DFT results

compound	symmetry	functional	result	measured
Fe3(PO4)2·8H2O	C2/m	hybrid DFT (HSE06)	sizes of the largest moments within atomic spheres (Fe) 3.49 μB	ordered moment = 3.46 μB (vivianite, single crystal, for Fe, 4.2 K, Fe_I site at 0,0,0, neutron diffraction)
Co2Si(P2O7)2	C2/c	hybrid DFT (HSE06)	sizes of the largest moments within atomic spheres (Co) 2.62 μB	-